Crystal  System  Theory  Remark  Interfacial O–Ru contact density (O in the film, Ru in the electrode) [per nm²]  Shortest distance from a film oxygen atom to an electrode ruthenium atom [Å]  Average O(film)–Ru(electrode) contact distance [Å]  Interfacial Zr–Ru contact density (Zr in the film, Ru in the electrode) [per nm²]  Shortest distance from a film zirconium atom to an electrode ruthenium atom [Å]  Average Zr(film)–Ru(electrode) contact distance [Å]
zero-bias MIM junction of FE ZrO2(111) (Pca2_1) with Ru(0001) on both sides  8 cation planes thick, hcp Ru strained to fit the film, abrupt single-domain model, polarization counted from cubic fluorite, at the interface that the polarization points away from  r²SCAN+rVV10  not checked against measurements  10.9  1.98  2.17  32.8  2.95  3.44